Computed values

transition-state theory on ωB97M-V//r2SCAN+rVV10 gives the reaction [C2H2N3]* + HfCp(NMe2)3 → NMe2* + [C2H2N3]Hf(C5H5)(NMe2)2 (HfCp(NMe2)3 = (cyclopentadienyl)tris(dimethylamido)hafnium) at a full inhibitor layer of 1,2,4-triazole (bound by triazole + OH* → C2H2N3* + H2O; 3.4 per nm²), less one molecule per cell, on a-SiO2 (4.1 OH/nm²) (at a gas pressure of 10 Pa, in a 1.45 nm² simulation cell) (remark: not checked against measurements; a higher saddle may lie on the way; an unconfirmed saddle; one patch of a glass that a learned potential made; the by-product is still bonded; the slab has a lower form; with estimated vibrations) a log10 of the site-normalized net reaction rate in s⁻¹ at 150 °C, with competing channels neglected of 0.2, a log10 of the site-normalized net reaction rate in s⁻¹ at 250 °C, with competing channels neglected of -0.6 and a log10 of the site-normalized net reaction rate in s⁻¹ at 350 °C, with competing channels neglected of -1.2.